With r2SCAN+rVV10, we obtain for RhS2O6F2 (P-1) a per-atom electron population of the occupied Rh(4d) states of 7.5, a DOS-weighted average of E − E_VBM over occupied Rh 4d states of -1.17 eV, a per-atom electron population of the occupied S(3p) states of 1.2, a DOS-weighted average of E − E_VBM over occupied S 3p states of -8.38 eV, a per-atom electron population of the occupied O(2p) states of 4.7 and a DOS-weighted average of E − E_VBM over occupied O 2p states of -5.12 eV.
Calculations on La₃ScSn₂ (Immm, no. 71) with DFT-r2SCAN yield a per-atom electron population of the occupied Sn(5s) states of 1.4, a band center ε_5s − E_F of occupied Sn states of -7.05 eV, a per-atom electron population of the occupied Sn(5p) states of 3.1 and a band center ε_5p − E_F of occupied Sn states of -1.69 eV.
Calculations on FrGdTe₂ (R3̄m, no. 166) with r2SCAN+rVV10 yield a per-atom electron population of the occupied Gd(5d) states of 1.8, a per-atom electron population of the occupied Gd(4f) states of 7.1, a DOS-weighted average of E − E_VBM over occupied Gd 4f states of -5.06 eV, a per-atom electron population of the occupied Te(5s) states of 1.7, a DOS-weighted average of E − E_VBM over occupied Te 5s states of -10.06 eV and a per-atom electron population of the occupied Te(5p) states of 4.8.
With DFT-r2SCAN, we obtain for TiCoGe (P6̄2m, no. 189) a per-atom electron population of the occupied Ti(3d) states of 3.0, a band center ε_3d − E_F of occupied Ti states of -2.49 eV, a per-atom electron population of the occupied Co(3d) states of 7.9, a band center ε_3d − E_F of occupied Co states of -2.46 eV, a per-atom electron population of the occupied Ge(4s) states of 1.4 and a band center ε_4s − E_F of occupied Ge states of -9.84 eV.
Calculations on HfAuGe₂ (P4/nmm, no. 129) with DFT-r2SCAN yield a per-atom electron population of the occupied Hf(5d) states of 3.2, a band center ε_5d − E_F of occupied Hf states of -2.74 eV, a per-atom electron population of the occupied Au(5d) states of 9.6, a band center ε_5d − E_F of occupied Au states of -5.05 eV, a per-atom electron population of the occupied Ge(4s) states of 1.4 and a band center ε_4s − E_F of occupied Ge states of -8.64 eV.
With r2SCAN+U, we obtain for CsCrV₂O₇ (P2/c, no. 13) a per-atom electron population of the occupied Cs(5p) states of 5.9, a DOS-weighted average of E − E_VBM over occupied Cs 5p states of -6.76 eV, a per-atom electron population of the occupied Cr(3d) states of 4.0, a DOS-weighted average of E − E_VBM over occupied Cr 3d states of -2.16 eV, a per-atom electron population of the occupied V(3d) states of 2.9 and a DOS-weighted average of E − E_VBM over occupied V 3d states of -4.02 eV.
With DFT-r2SCAN, we obtain for CmNi₂Pt₃ (P6/mmm, no. 191) a Cm 6d electron count per atom (filled states) of 2.2, a centroid of the occupied Cm 6d PDOS (E_F = 0) of -3.35 eV, a Cm 5f electron count per atom (filled states) of 7.1, a centroid of the occupied Cm 5f PDOS (E_F = 0) of -3.48 eV, a per-atom electron population of the occupied Ni(3d) states of 8.8 and a band center ε_3d − E_F of occupied Ni states of -1.58 eV.
Calculations on TaPt9Ga2 (P4/mmm) with DFT-r2SCAN yield a per-atom electron population of the occupied Ga(4p) states of 2.1 and a band center ε_4p − E_F of occupied Ga states of -4.98 eV.